First-principles data

compound	case	theory	size of the largest atomic moment that opposes the main one (in its PAW sphere) [μB]	size of the largest atomic moment (in its PAW sphere) [μB]
free-standing graphene with a six-atom hole (one ring)	in a periodic sheet of 66 atoms	RPBE-D3(0) on r2SCAN+rVV10 geometries	0.52	0.52
one Ar atom on free-standing graphene with a six-atom hole (one ring)	TS geometry for crossing the membrane	rev-vdW-DF2 on r2SCAN+rVV10 geometries	0.54	0.54
one Kr atom on free-standing graphene with a six-atom hole (one ring)	in the physisorbed state	r2SCAN+rVV10	0.58	0.58
one He atom on free-standing graphene with a six-atom hole (one ring)	TS geometry for crossing the membrane	RPBE-D3(0) on r2SCAN+rVV10 geometries	0.53	0.53